DFT results

[DFT-PBEsol] hydroxylated α-cristobalite SiO2(101) (single silanols, 4.9 OH/nm²), band of the O-H stretch of OH bonded to Si (the lower in wavenumber of 2 such; one mode per cell) at the reacting site after the step O-SiMe3* + Si2Cl6 → O-Si(SiCl3)Cl2* + SiMe3Cl (earlier: SiMe3(NMe2) binds at O-H and loses NMe2 as HNMe2; SiCl3 = trichlorosilyl), in-plane cell area of 1.6 nm² (remark: such values missed their lab check in r2SCAN+rVV10; the product may have lower forms): harmonic wavenumber = 3689 cm-1